Relaxed structures from a DFT study of interstitial H near the interface of amorphous HfO2 on monolayer WSe2

They can include metastable forms and reference structures, such as a clean host or a free molecule. Learned potentials proposed many of the starting structures, and made any amorphous part.

A periodic cell (H9Hf50O104Se32W16, charge -1), relaxed in r2SCAN+rVV10:
211
Lattice="13.1978 0 0 0 11.4296 0 0 0 20.1295" pbc="T T T"
Se 8.656 6.399 1.305
Se 8.661 0.691 1.539
Se 2.015 0.63 1.639
Se 5.316 0.67 1.558
Se 11.954 0.662 1.591
Se 0.392 3.5 1.589
Se 3.634 3.461 1.611
Se 10.318 3.532 1.574
Se 6.959 3.554 1.572
Se 5.31 6.34 1.577
Se 11.946 6.328 1.646
Se 2.023 6.382 1.601
Se 0.382 9.224 1.609
Se 10.275 9.241 1.619
Se 3.655 9.267 1.623
Se 7.045 9.264 1.574
W 5.288 2.53 3.249
W 8.649 2.575 3.203
W 3.627 5.373 3.243
W 10.143 5.491 3.214
W 7.183 5.558 3.175
W 8.637 8.081 3.208
W 5.336 8.297 3.199
W 7.011 11.221 3.223
W 10.278 11.196 3.248
W 2.002 2.539 3.289
W 11.96 2.558 3.261
W 0.413 5.384 3.275
W 2.032 8.281 3.281
W 11.938 8.269 3.269
W 0.366 11.115 3.295
W 3.708 11.149 3.293
Se 7.001 3.585 4.814
Se 5.375 6.353 4.802
Se 7.028 9.233 4.838
Se 8.642 0.715 4.909
Se 11.917 0.666 4.946
Se 3.658 3.496 4.922
Se 10.264 3.559 4.873
Se 11.89 6.341 4.903
Se 2.026 6.37 4.931
Se 3.728 9.213 4.926
Se 10.234 9.222 4.88
Se 2.029 0.631 4.961
Se 5.393 0.684 4.973
Se 0.363 3.511 4.958
Se 0.368 9.206 4.954
Se 8.649 6.365 5.056
H 2.998 5.854 6.966
H 5.929 6.575 7.01
O 5.433 3.43 7.272
H 8.471 7.127 7.264
H 0.373 0.363 7.505
O 3.561 6.09 7.72
O 0.13 10.878 7.728
O 0.962 2.084 7.767
O 10.991 2.482 7.832
O 6.179 6.272 7.903
Hf 5.98 1.706 8.037
O 8.39 7.757 8.005
O 2.822 9.389 8.194
O 4.04 0.959 8.281
O 7.984 1.346 8.465
O 13.103 5.043 8.491
O 1.052 7.67 8.54
Hf 12.704 3.167 8.598
Hf 5.008 4.691 8.727
O 11.945 8.643 8.898
O 6.041 11.134 8.94
O 10.684 6.396 9.036
Hf 2.41 1.885 9.074
Hf 3.005 7.515 9.092
Hf 0.667 9.654 9.096
O 3.18 3.792 9.156
Hf 9.923 2.009 9.345
Hf 10.014 8.265 9.287
O 5.022 8.527 9.324
Hf 4.091 10.476 9.279
Hf 12.744 6.697 9.542
Hf 6.837 7.467 9.466
O 8.771 3.733 9.613
O 5.832 2.876 9.69
O 9.869 11.201 9.716
O 2.11 11.397 9.8
O 8.111 9.194 9.881
Hf 7.806 11.224 9.889
O 0.837 2.906 10.227
O 6.494 5.452 10.213
O 4.093 6.068 10.212
O 11.742 1.321 10.298
O 11.303 3.631 10.32
Hf 9.921 5.174 10.586
O 1.641 6.231 10.603
O 2.261 9.038 10.626
O 8.785 7.015 10.715
O 13.061 10.565 10.917
Hf 7.283 3.328 11.023
Hf 2.36 4.352 10.992
O 8.364 1.443 11.11
O 3.179 2.107 11.125
O 13.127 8.017 11.18
O 10.494 8.963 11.202
Hf 11.165 11.079 11.335
O 11.578 6.047 11.399
O 4.292 10.753 11.354
O 6.386 7.838 11.582
O 7.047 10.492 11.705
Hf 12.629 2.622 11.794
Hf 1.701 10.971 11.82
Hf 5.231 6.068 11.9
O 8.843 4.357 12.121
Hf 1.734 7.723 12.119
Hf 8.429 8.718 12.054
O 6.271 1.907 12.311
Hf 4.377 1.266 12.418
O 0.86 4.214 12.367
O 3.749 4.689 12.384
O 3.822 7.805 12.477
O 0.761 1.226 12.639
O 6.313 4.431 12.555
Hf 11.706 7.636 12.629
Hf 5.28 9.36 12.626
O 11.268 1.19 12.779
O 9.36 10.668 12.845
Hf 7.614 0.526 13.127
O 1.355 9.473 13.168
O 11.741 3.697 13.313
O 2.942 0.141 13.354
O 9.759 8.04 13.47
O 0.442 7.04 13.56
O 11.919 9.532 13.63
O 5.596 11.288 13.645
O 7.148 8.911 13.717
O 8.551 2.26 13.807
Hf 7.854 4.245 13.942
O 3.686 2.465 13.981
Hf 0.008 5.02 14.081
O 7.987 6.248 14.1
O 5.243 6.32 14.079
Hf 10.525 2.373 14.248
O 11.437 6.196 14.162
Hf 1.87 1.52 14.441
Hf 4.303 4.346 14.419
O 2.711 5.578 14.608
O 4.799 8.996 14.658
Hf 10.243 10.059 14.682
O 0.664 3.101 14.792
O 6.253 3.905 15.101
Hf 6.648 7.533 15.144
Hf 0.327 9.408 15.058
O 7.696 11.347 15.124
O 9.605 4.291 15.176
Hf 9.75 6.53 15.155
O 10.163 0.638 15.338
Hf 3.504 7.274 15.272
O 1.197 11.24 15.436
Hf 5.632 10.721 15.592
O 2.038 8.577 15.768
O 10.009 8.445 15.889
O 11.875 10.312 16.004
O 11.508 2.584 16.068
O 0.024 5.175 16.111
O 5.184 7.082 16.443
O 2.249 2.082 16.464
O 4.214 3.947 16.518
O 7.953 6.746 16.481
O 6.058 1.143 16.649
O 6.694 9.338 16.628
O 12.833 8.002 16.748
O 3.995 11.079 16.811
Hf 8.29 0.801 16.938
O 8.116 2.863 16.858
Hf 0.26 3.171 16.857
Hf 6.185 3.411 17.096
O 10.361 5.96 17.079
O 2.93 6.583 17.098
Hf 11.386 0.572 17.169
Hf 10.099 3.743 17.234
O 9.605 10.655 17.332
Hf 1.957 0.152 17.399
O 0.073 1.183 17.599
Hf 10.688 8.954 17.727
Hf 12.409 6.076 17.757
Hf 1.669 8.022 17.826
O 9.977 1.747 17.977
Hf 3.199 3.133 18.092
O 11.918 4.097 18.105
O 6.383 5.145 18.101
O 1.403 3.809 18.317
Hf 4.691 6.505 18.284
O 1.325 9.961 18.27
Hf 8.064 6.426 18.417
O 7.284 0.085 18.55
Hf 5.078 0.525 18.45
O 8.866 8.347 18.561
Hf 7.076 9.466 18.623
O 5.209 2.595 18.665
O 11.771 10.485 18.663
O 3.094 1.144 18.777
O 9.012 4.585 18.846
H 12.727 10.339 18.822
O 0.729 6.666 18.857
O 6.412 7.534 18.918
O 3.551 8.135 18.908
O 11.351 7.483 19.016
O 5.232 10.086 19.119
O 3.606 4.966 19.151
H 4.06 8.96 19.153
H 2.691 5.272 19.312
H 8.629 4.006 19.522
H 11.829 7.66 19.838

A periodic cell (H9Hf50O104Se32W16, charge -1), relaxed in r2SCAN+rVV10:
211
Lattice="13.1978 0 0 0 11.4296 0 0 0 20.1295" pbc="T T T"
Se 5.27 0.709 1.375
Se 6.907 3.514 1.54
Se 10.277 3.506 1.543
Se 5.233 6.408 1.532
Se 8.6 6.405 1.481
Se 10.288 9.251 1.547
Se 8.593 0.645 1.571
Se 11.922 0.679 1.576
Se 0.353 3.517 1.611
Se 3.634 3.486 1.628
Se 1.977 6.386 1.597
Se 11.916 6.369 1.565
Se 0.34 9.237 1.583
Se 3.582 9.332 1.638
Se 6.969 9.317 1.563
Se 1.999 0.634 1.655
W 5.298 2.414 3.238
W 8.611 2.581 3.184
W 10.234 5.427 3.188
W 3.637 5.458 3.236
W 6.938 5.49 3.153
W 5.279 8.324 3.185
W 8.649 8.282 3.183
W 11.893 8.274 3.236
W 10.293 11.128 3.229
W 6.785 11.28 3.218
W 1.977 2.555 3.285
W 11.886 2.568 3.256
W 0.337 5.426 3.26
W 1.951 8.281 3.266
W 0.302 11.114 3.283
W 3.812 11.261 3.272
Se 6.958 3.554 4.804
Se 5.309 6.428 4.827
Se 8.581 6.387 4.842
Se 6.961 9.287 4.823
Se 2.022 0.63 4.927
Se 8.585 0.672 4.854
Se 11.876 0.677 4.946
Se 0.325 3.527 4.937
Se 3.663 3.518 4.889
Se 10.211 3.541 4.877
Se 1.982 6.376 4.92
Se 11.856 6.367 4.903
Se 0.32 9.212 4.94
Se 10.24 9.233 4.896
Se 3.66 9.278 4.894
Se 5.384 0.732 5.143
H 2.971 5.804 7.019
H 5.908 6.645 7.034
O 5.471 3.45 7.271
H 8.511 7.1 7.286
H 0.417 0.344 7.489
O 3.582 6.094 7.714
O 0.169 10.859 7.708
O 0.987 2.07 7.758
O 10.984 2.541 7.794
O 6.194 6.309 7.901
Hf 5.998 1.702 8.011
O 8.441 7.745 8.007
O 2.858 9.381 8.197
O 4.066 0.961 8.297
O 8.002 1.362 8.457
O 13.123 5.024 8.511
O 1.078 7.665 8.541
Hf 12.721 3.138 8.586
Hf 5.044 4.699 8.723
O 11.975 8.645 8.915
O 6.066 11.135 8.944
Hf 2.433 1.886 9.075
O 3.217 3.787 9.138
O 10.72 6.389 9.054
Hf 3.028 7.513 9.1
Hf 0.699 9.651 9.093
Hf 9.946 2.034 9.315
Hf 10.053 8.255 9.316
Hf 4.113 10.481 9.284
O 5.049 8.521 9.352
Hf 6.874 7.487 9.479
O 8.797 3.753 9.614
Hf 12.781 6.683 9.559
O 5.862 2.902 9.689
O 9.896 11.233 9.687
O 2.136 11.392 9.8
O 8.157 9.205 9.883
Hf 7.829 11.238 9.883
O 11.846 1.335 10.15
O 0.888 2.933 10.211
O 6.523 5.5 10.199
O 4.091 6.038 10.231
O 11.32 3.625 10.324
Hf 9.954 5.177 10.615
O 1.65 6.228 10.602
O 2.292 9.028 10.625
O 8.84 7.031 10.745
O 13.093 10.563 10.913
Hf 7.315 3.312 11.014
Hf 2.412 4.362 10.976
O 8.384 1.447 11.1
O 3.211 2.109 11.125
O 13.152 8.018 11.197
O 10.536 8.994 11.23
Hf 11.211 11.131 11.259
O 11.614 6.046 11.421
O 4.307 10.761 11.359
O 6.428 7.848 11.602
O 7.076 10.501 11.702
Hf 12.677 2.651 11.752
Hf 1.737 10.956 11.829
Hf 5.27 6.072 11.895
O 8.885 4.335 12.138
Hf 1.761 7.722 12.128
Hf 8.486 8.761 12.079
O 6.302 1.915 12.335
Hf 4.399 1.281 12.434
O 0.924 4.2 12.376
O 3.807 4.659 12.38
O 6.366 4.447 12.523
O 3.854 7.799 12.493
O 0.777 1.212 12.633
O 11.248 1.284 12.594
Hf 5.318 9.376 12.612
Hf 11.743 7.643 12.659
O 9.378 10.648 12.904
Hf 7.65 0.515 13.152
O 1.4 9.461 13.17
O 11.777 3.722 13.275
O 2.964 0.147 13.361
O 9.787 8.05 13.53
O 0.472 7.035 13.566
O 5.609 11.287 13.639
O 7.207 8.945 13.733
O 11.984 9.467 13.744
O 8.604 2.238 13.813
Hf 7.867 4.215 13.935
O 3.681 2.46 14.013
Hf 0.046 5.018 14.078
O 7.999 6.219 14.128
O 5.272 6.303 14.076
Hf 10.577 2.377 14.184
O 11.469 6.186 14.185
Hf 1.857 1.503 14.439
Hf 4.28 4.354 14.407
O 2.702 5.595 14.554
O 4.862 9.002 14.634
O 0.585 3.022 14.767
Hf 10.29 9.957 14.777
O 10.555 0.556 15.085
O 6.234 3.855 15.072
Hf 6.666 7.55 15.114
Hf 0.388 9.336 15.124
O 7.655 0.049 15.16
O 9.618 4.253 15.155
Hf 9.77 6.481 15.174
Hf 3.546 7.299 15.212
O 1.195 11.261 15.447
Hf 5.608 10.759 15.597
O 2.222 8.68 15.762
O 10.152 8.309 16.011
O 11.482 2.601 16.081
O 0.055 5.094 16.102
O 11.956 10.133 16.201
O 5.205 7.127 16.424
O 2.177 2.189 16.526
O 4.195 3.994 16.54
O 7.948 6.82 16.492
O 13.163 7.806 16.576
O 6.663 9.386 16.64
O 6.03 1.168 16.736
Hf 0.166 3.152 16.812
O 3.967 11.139 16.789
O 8.097 2.882 16.891
Hf 11.381 0.546 17.045
Hf 8.213 0.792 17.042
O 2.962 6.539 17.011
O 9.541 10.665 16.956
Hf 6.163 3.379 17.054
O 10.249 5.828 17.094
Hf 10.078 3.733 17.247
Hf 1.907 0.133 17.409
O 0.031 1.146 17.583
Hf 12.384 6.177 17.73
Hf 1.715 7.946 17.783
O 9.94 1.666 17.914
Hf 10.562 8.999 17.89
Hf 3.216 3.123 18.111
O 11.933 4.114 18.101
O 6.407 5.112 18.063
Hf 4.692 6.423 18.21
O 1.385 9.899 18.221
Hf 8.072 6.404 18.385
Hf 5.017 0.517 18.506
O 7.255 0.027 18.625
O 1.276 3.576 18.556
Hf 6.938 9.411 18.647
O 5.128 2.634 18.657
O 8.774 8.383 18.666
O 3.058 1.142 18.785
O 0.818 6.487 18.777
O 11.436 7.565 18.794
O 11.433 10.675 18.773
O 8.992 4.574 18.908
O 6.381 7.459 18.92
O 3.56 7.989 18.951
O 3.477 4.973 19.115
O 5.111 10.05 19.091
H 4.023 8.833 19.202
H 12.274 10.591 19.243
H 0.796 3.9 19.333
H 2.599 5.385 19.256
H 8.541 3.994 19.541

A periodic cell (H9Hf50O104Se32W16, net moment 1 μB), relaxed in r2SCAN+rVV10:
211
Lattice="13.1978 0 0 0 11.4296 0 0 0 20.1295" pbc="T T T"
H 11.992 5.179 0.37
Se 6.988 3.528 1.532
Se 10.331 3.513 1.547
Se 11.976 6.329 1.469
Se 8.655 6.43 1.519
Se 2.029 0.668 1.632
Se 5.329 0.701 1.607
Se 8.677 0.678 1.555
Se 11.97 0.68 1.606
Se 0.409 3.516 1.584
Se 3.664 3.503 1.605
Se 2.039 6.417 1.59
Se 5.299 6.402 1.552
Se 0.387 9.262 1.618
Se 3.654 9.302 1.615
Se 7.025 9.288 1.562
Se 10.342 9.273 1.59
W 8.662 2.594 3.203
W 0.38 5.438 3.226
W 3.669 5.432 3.232
W 10.316 5.442 3.175
W 7.003 5.452 3.17
W 5.342 8.333 3.202
W 8.672 8.322 3.215
W 7.023 11.185 3.234
W 2.032 2.574 3.287
W 5.352 2.614 3.251
W 11.949 2.589 3.257
W 2.036 8.312 3.274
W 11.949 8.342 3.315
W 0.398 11.159 3.306
W 3.692 11.174 3.297
W 10.305 11.175 3.261
Se 5.352 6.408 4.82
Se 8.653 6.392 4.834
Se 5.391 0.719 4.934
Se 8.655 0.719 4.907
Se 11.936 0.702 4.949
Se 3.683 3.548 4.919
Se 0.376 3.564 4.93
Se 7.04 3.578 4.853
Se 10.284 3.571 4.882
Se 2.02 6.388 4.898
Se 11.926 6.388 4.894
Se 3.719 9.244 4.93
Se 7.005 9.26 4.877
Se 10.277 9.275 4.945
Se 2.047 0.684 4.975
Se 0.406 9.255 4.977
H 5.808 6.67 7.042
H 2.804 5.676 7.201
O 5.458 3.43 7.255
H 8.493 7.016 7.312
H 0.366 0.364 7.54
O 3.532 6.082 7.69
O 0.125 10.866 7.713
O 0.949 2.085 7.755
O 10.987 2.496 7.814
O 6.128 6.309 7.883
O 8.404 7.707 7.983
Hf 5.966 1.717 8.081
O 2.827 9.382 8.176
O 4.027 0.959 8.263
O 7.973 1.348 8.444
O 13.112 5.043 8.476
O 1.049 7.67 8.536
Hf 12.697 3.168 8.609
Hf 5 4.701 8.717
O 11.943 8.638 8.9
O 6.033 11.13 8.928
O 10.688 6.387 9.02
Hf 2.399 1.887 9.071
O 3.174 3.793 9.123
Hf 2.998 7.518 9.109
Hf 0.656 9.651 9.106
Hf 9.931 2.01 9.342
Hf 10.015 8.254 9.296
O 5.011 8.519 9.328
Hf 4.077 10.476 9.272
Hf 6.837 7.47 9.469
O 8.778 3.737 9.592
Hf 12.744 6.69 9.551
O 5.812 2.892 9.695
O 9.874 11.199 9.703
O 8.113 9.185 9.838
O 2.099 11.395 9.788
Hf 7.812 11.215 9.867
O 0.845 2.914 10.223
O 6.497 5.466 10.172
O 4.081 6.035 10.207
O 11.753 1.328 10.269
O 11.309 3.637 10.315
Hf 9.928 5.176 10.587
O 1.64 6.238 10.595
O 2.261 9.035 10.61
O 8.796 7.018 10.714
O 13.058 10.571 10.922
Hf 7.304 3.316 11.009
Hf 2.366 4.357 10.99
O 8.383 1.44 11.08
O 3.182 2.106 11.107
O 13.126 8.021 11.184
O 10.493 8.967 11.207
O 4.281 10.759 11.34
Hf 11.163 11.095 11.337
O 11.577 6.062 11.389
O 6.391 7.831 11.57
O 7.063 10.486 11.675
Hf 12.64 2.637 11.8
Hf 1.703 10.992 11.823
Hf 5.232 6.056 11.888
O 8.858 4.333 12.107
Hf 1.724 7.734 12.124
Hf 8.447 8.732 12.058
O 6.286 1.898 12.282
Hf 4.384 1.28 12.414
O 0.879 4.227 12.372
O 3.758 4.674 12.382
O 3.822 7.796 12.442
O 6.335 4.431 12.511
O 0.763 1.237 12.648
Hf 11.699 7.649 12.649
Hf 5.274 9.359 12.589
O 11.26 1.225 12.737
O 9.37 10.655 12.865
Hf 7.636 0.511 13.113
O 1.365 9.49 13.158
O 11.78 3.701 13.331
O 2.95 0.155 13.351
O 9.739 8.039 13.496
O 0.442 7.082 13.591
O 5.601 11.286 13.607
O 7.144 8.925 13.695
O 11.907 9.518 13.664
O 8.555 2.24 13.785
Hf 7.848 4.216 13.922
O 3.691 2.467 13.98
Hf 0.035 5.038 14.119
O 7.978 6.218 14.085
O 11.441 6.187 14.146
O 5.226 6.298 14.055
Hf 10.531 2.389 14.242
Hf 4.275 4.35 14.425
Hf 1.875 1.522 14.458
O 2.673 5.587 14.593
O 4.792 8.989 14.616
O 0.689 3.118 14.826
Hf 10.226 10.027 14.775
O 6.236 3.872 15.068
O 9.606 4.251 15.13
Hf 9.75 6.487 15.146
Hf 6.634 7.525 15.077
Hf 0.334 9.395 15.056
O 7.702 11.336 15.099
O 10.217 0.644 15.291
Hf 3.491 7.28 15.26
O 1.215 11.234 15.439
Hf 5.627 10.724 15.547
O 2.056 8.588 15.779
O 10.158 8.343 15.933
O 11.924 10.301 16.028
O 11.506 2.587 16.088
O 13.158 5.179 16.142
O 7.947 6.831 16.432
O 5.191 7.095 16.406
O 2.286 2.073 16.472
O 4.221 3.975 16.525
O 6.066 1.13 16.622
O 6.675 9.337 16.583
O 12.89 8.006 16.813
O 4.01 11.061 16.799
Hf 8.306 0.771 16.92
O 8.128 2.855 16.859
Hf 0.244 3.209 16.888
Hf 11.399 0.572 17.133
Hf 6.195 3.388 17.064
O 10.212 5.832 17.081
O 2.949 6.579 17.084
Hf 10.093 3.718 17.245
O 9.606 10.596 17.158
Hf 1.945 0.14 17.404
O 0.084 1.181 17.596
Hf 1.68 8.002 17.835
Hf 10.801 8.904 17.791
Hf 12.372 6.12 17.878
O 9.965 1.682 17.982
O 6.449 5.131 18.043
Hf 3.212 3.11 18.082
O 11.902 4.088 18.147
Hf 4.738 6.475 18.231
Hf 8.166 6.426 18.316
O 1.383 9.947 18.313
Hf 5.083 0.495 18.406
O 1.418 3.767 18.363
O 7.311 0.053 18.524
Hf 7.09 9.429 18.538
O 8.873 8.363 18.593
O 5.231 2.57 18.652
O 11.729 10.545 18.705
O 3.116 1.12 18.782
O 9.011 4.569 18.916
O 0.793 6.609 18.877
O 11.279 7.404 18.93
O 6.463 7.494 18.9
O 3.604 8.083 18.931
H 12.669 10.425 18.937
O 3.628 4.965 19.14
H 2.706 5.281 19.232
H 4.107 8.915 19.154
O 5.268 10.086 19.154
H 8.485 3.979 19.473

A periodic cell (H9Hf50O104Se32W16, charge +1), relaxed in r2SCAN+rVV10:
211
Lattice="13.1978 0 0 0 11.4296 0 0 0 20.1295" pbc="T T T"
Se 5.29 0.638 1.633
Se 8.638 0.615 1.587
Se 11.927 0.619 1.631
Se 3.622 3.442 1.636
Se 0.361 3.465 1.626
Se 6.955 3.467 1.564
Se 10.294 3.464 1.591
Se 1.989 6.339 1.635
Se 5.262 6.336 1.588
Se 11.932 6.308 1.646
Se 8.622 6.359 1.57
Se 0.361 9.193 1.639
Se 3.621 9.233 1.646
Se 6.984 9.223 1.595
Se 10.285 9.209 1.62
Se 1.99 0.605 1.657
W 8.626 2.527 3.235
W 6.962 5.386 3.211
W 5.304 8.266 3.237
W 1.988 2.507 3.316
W 5.312 2.549 3.278
W 11.908 2.521 3.295
W 0.354 5.365 3.302
W 3.632 5.366 3.27
W 10.258 5.372 3.255
W 2.006 8.243 3.307
W 11.91 8.229 3.298
W 8.622 8.255 3.257
W 0.353 11.088 3.324
W 3.653 11.107 3.322
W 6.982 11.12 3.264
W 10.27 11.105 3.288
Se 8.618 0.645 4.936
Se 3.644 3.476 4.95
Se 7 3.504 4.885
Se 10.24 3.484 4.932
Se 1.995 6.327 4.948
Se 5.311 6.341 4.859
Se 8.596 6.331 4.89
Se 6.961 9.2 4.915
Se 2.002 0.609 4.997
Se 11.898 0.625 4.977
Se 5.349 0.655 4.961
Se 0.339 3.477 4.977
Se 11.886 6.318 4.961
Se 0.352 9.175 4.983
Se 3.68 9.183 4.962
Se 10.254 9.192 4.955
H 5.82 6.644 7.063
H 2.81 5.665 7.215
O 5.441 3.426 7.285
H 8.476 7.024 7.324
H 0.364 0.361 7.551
O 3.536 6.072 7.709
O 0.126 10.861 7.72
O 0.944 2.078 7.778
O 10.984 2.479 7.843
O 6.133 6.292 7.91
O 8.392 7.712 8
Hf 5.961 1.716 8.11
O 2.822 9.383 8.191
O 4.022 0.957 8.288
O 7.969 1.351 8.478
O 13.105 5.043 8.474
O 1.05 7.664 8.544
Hf 12.693 3.17 8.624
Hf 4.992 4.695 8.746
O 11.94 8.631 8.9
O 10.682 6.383 9.045
O 6.029 11.131 8.954
Hf 2.393 1.883 9.091
Hf 3 7.518 9.111
Hf 0.655 9.647 9.111
O 3.163 3.793 9.152
Hf 10.012 8.252 9.301
O 5.01 8.518 9.334
Hf 4.075 10.473 9.291
Hf 9.919 2.01 9.368
Hf 6.83 7.467 9.485
O 8.766 3.736 9.626
Hf 12.744 6.687 9.553
O 5.804 2.885 9.727
O 9.865 11.207 9.729
O 2.096 11.391 9.806
O 8.106 9.185 9.864
Hf 7.805 11.216 9.896
O 0.83 2.91 10.244
O 6.487 5.455 10.21
O 4.078 6.05 10.229
O 11.733 1.327 10.322
O 11.303 3.637 10.331
Hf 9.92 5.173 10.607
O 1.629 6.227 10.611
O 2.263 9.031 10.624
O 8.782 7.013 10.727
O 13.056 10.567 10.927
Hf 7.288 3.332 11.042
Hf 2.358 4.35 11.009
O 8.359 1.443 11.122
O 3.169 2.106 11.133
O 13.125 8.022 11.183
O 10.489 8.963 11.208
O 11.578 6.05 11.412
O 4.278 10.757 11.364
Hf 11.161 11.081 11.353
O 6.381 7.836 11.587
O 7.049 10.489 11.704
Hf 12.625 2.627 11.819
Hf 1.696 10.98 11.833
Hf 5.223 6.064 11.912
O 8.85 4.341 12.14
Hf 1.727 7.725 12.127
Hf 8.429 8.716 12.061
O 6.268 1.915 12.327
Hf 4.371 1.274 12.432
O 0.861 4.217 12.389
O 3.751 4.678 12.402
O 3.816 7.8 12.479
O 6.324 4.441 12.562
Hf 11.705 7.64 12.639
Hf 5.27 9.361 12.618
O 0.757 1.231 12.659
O 11.265 1.192 12.806
O 9.359 10.67 12.85
Hf 7.614 0.532 13.126
O 1.352 9.479 13.177
O 11.745 3.702 13.343
O 2.939 0.147 13.369
O 9.757 8.037 13.477
O 0.439 7.051 13.575
O 11.909 9.541 13.64
O 5.595 11.288 13.64
O 7.141 8.915 13.717
O 8.551 2.258 13.835
O 3.68 2.464 14
Hf 7.853 4.243 13.958
Hf 0.016 5.027 14.106
O 7.99 6.249 14.094
O 5.23 6.315 14.084
O 11.441 6.203 14.185
Hf 10.527 2.376 14.271
Hf 4.29 4.345 14.437
Hf 1.865 1.521 14.458
O 2.696 5.58 14.623
O 4.791 8.992 14.654
Hf 10.229 10.066 14.69
O 0.669 3.111 14.826
O 6.246 3.902 15.111
Hf 6.631 7.526 15.114
Hf 0.318 9.416 15.06
O 7.7 11.332 15.126
O 9.601 4.302 15.212
Hf 9.748 6.536 15.157
Hf 3.488 7.277 15.281
O 10.15 0.644 15.376
O 1.191 11.237 15.455
Hf 5.634 10.718 15.576
O 2.012 8.566 15.794
O 9.979 8.453 15.894
O 11.86 10.309 16.022
O 11.506 2.588 16.1
O 0.016 5.186 16.146
O 5.178 7.09 16.441
O 2.252 2.075 16.491
O 4.209 3.951 16.542
O 7.932 6.74 16.461
O 6.061 1.139 16.641
O 6.693 9.327 16.617
O 12.789 8.016 16.79
O 4.002 11.063 16.821
Hf 8.299 0.797 16.935
O 8.118 2.866 16.899
Hf 0.259 3.177 16.886
Hf 6.179 3.392 17.099
O 10.322 5.995 17.137
O 2.929 6.581 17.115
Hf 11.385 0.571 17.194
Hf 10.095 3.735 17.264
Hf 1.95 0.146 17.416
O 9.602 10.645 17.371
O 0.073 1.181 17.625
Hf 10.725 8.949 17.713
Hf 12.388 6.084 17.78
Hf 1.676 8.019 17.85
O 9.979 1.748 18.009
Hf 3.201 3.116 18.108
O 11.908 4.108 18.138
O 6.394 5.128 18.109
Hf 4.706 6.489 18.269
O 1.335 9.955 18.309
Hf 5.08 0.499 18.431
O 1.408 3.796 18.357
Hf 8.087 6.421 18.36
O 7.286 0.074 18.543
O 8.887 8.319 18.593
Hf 7.103 9.451 18.573
O 5.215 2.567 18.681
O 11.788 10.477 18.684
O 3.1 1.123 18.799
H 12.751 10.338 18.814
O 9.022 4.607 18.909
O 0.713 6.681 18.89
O 6.436 7.517 18.931
O 3.568 8.115 18.94
O 11.373 7.518 19.081
O 3.617 4.96 19.173
H 4.088 8.939 19.163
O 5.269 10.077 19.159
H 2.695 5.262 19.29
H 8.544 3.999 19.492
H 12.047 7.79 19.718
